Calculated properties

Within r2SCAN shifted to the HSE06 gap, La2WC3 (Cmce, orthorhombic) is found to have a static refractive index n(0) of 4.25, a clamped-ion dielectric permittivity ε(∞) of 18.0, a 589 nm refractive index of 3.68, a static electronic birefringence of 0.331, a birefringence value (Δn) at λ = 589 nm of 0.622 and a direct absorption edge (α = 1 μm⁻¹) of 0.56 eV.
Within r2SCAN shifted to the HSE06 gap, Sr2ScNbO6 (C2/m, monoclinic) is found to have a static refractive index n(0) of 2.06, a clamped-ion dielectric permittivity ε(∞) of 4.24, a 589 nm refractive index of 2.11, a static electronic birefringence of 0.016, a birefringence value (Δn) at λ = 589 nm of 0.016 and an Abbe's number of 29.
C15H13N3 (P-1, triclinic) was studied in r2SCAN+rVV10 shifted to the HSE06 gap, where its static refractive index n(0) equals 1.86, its clamped-ion dielectric permittivity ε(∞) equals 3.46, its 589 nm refractive index equals 1.94, its static electronic birefringence equals 0.427, its birefringence value (Δn) at λ = 589 nm equals 0.534 and its Abbe's number equals 13.
C6H7BrN2O2 (Fdd2, orthorhombic) was studied in r2SCAN+rVV10 shifted to the HSE06 gap, where its static refractive index n(0) equals 1.82, its clamped-ion dielectric permittivity ε(∞) equals 3.30, its 589 nm refractive index equals 1.88, its static electronic birefringence equals 0.125, its birefringence value (Δn) at λ = 589 nm equals 0.147 and its Abbe's number equals 15.